Simulation summary

With vdW-DF-cx, we obtain for the (001) face of Mn2VS4 (#12) (film thickness 10.4 Å) a density of states within about 0.2 eV of the Fermi energy of 0.687 states/eV per atom, a DOS spin polarization near EF of 35.35 % and a largest single-site spin moment (m_max) of 4.149 μB. With DFT-LDA, we obtain for the (100) face of Mg2ZrRh (#139) (film thickness 10.7 Å) a density of states within about 0.2 eV of the Fermi energy of 0.746 states/eV per atom. With r2SCAN+rVV10, we obtain for the (101) face of Ni3InAl2 (#123) (film thickness 11.1 Å) a density of states within about 0.2 eV of the Fermi energy of 0.486 states/eV per atom. With r2SCAN meta-GGA, we obtain for the (001) surface of RhIn4 (P4/mmm) (12.0 Å film) (remark: doubtful) a density of states within about 0.2 eV of the Fermi energy of 0.438 states/eV per atom. Calculations on the (11-20) face of Ta3TiC2Sn2 (#156) (film thickness 6.4 Å) with r2SCAN meta-GGA yield a density of states within about 0.2 eV of the Fermi energy of 0.467 states/eV per atom. With DFT-LDA, we obtain for the (001) face of Ra2PdO3 (#71) (film thickness 13.5 Å) a density of states within about 0.2 eV of the Fermi energy of 0.205 states/eV per atom. Calculations on IrCo3 (P-6m2) with r2SCAN meta-GGA yield a density of states within about 0.2 eV of the Fermi energy of 0.817 states/eV per atom, a DOS spin polarization near EF of -43.08 % and a largest single-site spin moment (m_max) of 2.042 μB. Calculations on Sr2Pd3 (#64) with r2SCAN meta-GGA yield a density of states within about 0.2 eV of the Fermi energy of 0.236 states/eV per atom. Calculations on a sheet of Sc4C2F3 (#164) (layer count 1) with r2SCAN+D3(BJ) yield a density of states within about 0.2 eV of the Fermi energy of 0.300 states/eV per atom. With vdW-DF2, we obtain for the (110) face of La2AsTe (#123) (film thickness 15.6 Å) (remark: doubtful) a density of states within about 0.2 eV of the Fermi energy of 0.501 states/eV per atom. Calculations on the (100) face of AgCuSb (#139) (film thickness 8.3 Å) with r2SCAN meta-GGA yield a density of states within about 0.2 eV of the Fermi energy of 0.358 states/eV per atom. With GGA-PBEsol, we obtain for the (10-10) surface of SrAu2In (P63/mmc) (4.1 Å film) a density of states within about 0.2 eV of the Fermi energy of 0.450 states/eV per atom.